compound, symmetry, case, method, remark, result
c-Si, -, "complex of substitutional As and substitutional N, charge 0, C3v symmetry, local vibrational mode: the only one, 2-fold degenerate", DFT (r2SCAN), -, change in harmonic vibrational frequency on ¹⁵N labelling of the ¹⁴N atom of the defect -18.1 cm-1
polar orthorhombic HfO2, "Pca21, no. 29", "complex of substitutional Al on the Hf site and an interstitial H atom, charge -2, C1 symmetry, local vibrational mode: the highest of 3", DFT (r2SCAN), -, H→D isotope shift of the defect's harmonic vibrational frequency -446.8 cm-1; harmonic frequency ratio r = ω(H)/ω(D) for deuterium substitution of the defect's hydrogen 1.398
4H-SiC, -, "complex of an interstitial N atom and an interstitial N atom, 4H polytype, charge -2, Cs symmetry, local vibrational mode: the 6th highest of 6 found about its light atoms, in a phonon gap", DFT (r2SCAN), "its lab check passed, but had no case like this; further local modes may be missing", ¹⁴N → ¹⁵N isotope shift of the harmonic frequency with both defect N atoms substituted -4.7 cm-1
bixbyite In2O3, "Ia-3, no. 206", "complex of substitutional Al on the In site and an interstitial H atom, charge +1, C1 symmetry, local vibrational mode: the highest of 4, mainly a stretch of O-H", DFT (r2SCAN), "rough, as the stretch pulls hard on its neighbours", H→D isotope shift of the defect's harmonic vibrational frequency -932.1 cm-1; harmonic frequency ratio r = ω(H)/ω(D) for deuterium substitution of the defect's hydrogen 1.374; Δω_harm (¹⁶O → ¹⁸O at an O site 0.98 Å from the defect H) -11.0 cm-1
wurtzite GaN, P63mc, "Li on Ga's site next to interstitial Li, charge -1, Cs symmetry, local vibrational mode: the 8th highest of 9 found about its light atoms, in a phonon gap", DFT (r2SCAN), "its lab check passed, but had no case like this; further local modes may be missing", isotope shift of the harmonic wavenumber (⁶Li in place of ⁷Li at both of the defect's Li) 20.6 cm-1
α-Al2O3, "R-3c, no. 167", "complex of substitutional N on the O site and an Al vacancy, charge +4, C1 symmetry, local vibrational mode: the 2nd highest of 3, mainly a stretch of O-N", DFT (r2SCAN), "its lab check passed, but had no case like this", change in harmonic vibrational frequency on ¹⁵N labelling of the ¹⁴N atom of the defect -26.3 cm-1; Δω_harm (¹⁶O → ¹⁸O at an O site 1.28 Å from the defect N) -15.2 cm-1
α-quartz SiO2, -, "complex of substitutional Al on the Si site and substitutional C on the Si site, charge -1, C1 symmetry, local vibrational mode: the 3rd highest of 5, in a phonon gap", DFT (r2SCAN), "its lab check passed, but had no case like this", ¹²C→¹³C isotope shift of the harmonic frequency for the defect's C atom -13.2 cm-1
InGaZnO4, "P2/m, no. 10", "complex of substitutional N on the O site and an In vacancy, Ga and Zn ordered in rows, charge +4, C1 symmetry, local vibrational mode: the 4th highest of 5", DFT (r2SCAN), "its lab check passed, but had no case like this; the structure may be metastable in r2SCAN", change in harmonic vibrational frequency on ¹⁵N labelling of the ¹⁴N atom of the defect -19.7 cm-1
β-Si3N4, -, "complex of substitutional C on the Si site and substitutional Mg on the Si site, charge -2, C1 symmetry, local vibrational mode: the 2nd highest of 3 found about its light atoms", DFT (r2SCAN), further local modes may be missing, ¹²C→¹³C isotope shift of the harmonic frequency for the defect's C atom -6.9 cm-1
zinc-blende InP, "F-43m, no. 216", "substitutional N on the P site, charge 0, Td symmetry, local vibrational mode: the only one, 3-fold degenerate", DFT (r2SCAN), -, change in harmonic vibrational frequency on ¹⁵N labelling of the ¹⁴N atom of the defect -13.8 cm-1
diamond-cubic Ge, -, "complex of substitutional P and an interstitial H atom, at the measured lattice, charge 0, C3v symmetry, local vibrational mode: the highest of 4, mainly a stretch of Ge-H", DFT (r2SCAN), the structure may be metastable in r2SCAN, H→D isotope shift of the defect's harmonic vibrational frequency -510.4 cm-1; harmonic frequency ratio r = ω(H)/ω(D) for deuterium substitution of the defect's hydrogen 1.407
cubic diamond (C), -, "interstitial O atom, charge 0, C2 symmetry, local vibrational mode: the highest of 2 found about its light atoms, an asymmetric C-O-C stretch", DFT (r2SCAN), -, isotopic shift in harmonic frequency when the defect's ¹⁶O is replaced by ¹⁸O -65.4 cm-1
HfZrO4, "Pc, no. 7", "substitutional N on the O site, polar orthorhombic phase, Hf and Zr in alternate (001) planes, charge +3, at a 3-fold site of O, C1 symmetry, local vibrational mode: the 2nd highest of 2, mainly a stretch of O-N", DFT (r2SCAN), "its lab check passed, but had no case like this; the structure may be metastable in r2SCAN; may lie within the host's longitudinal optical band", change in harmonic vibrational frequency on ¹⁵N labelling of the ¹⁴N atom of the defect -16.5 cm-1; Δω_harm (¹⁶O → ¹⁸O at an O site 1.46 Å from the defect N) -12.0 cm-1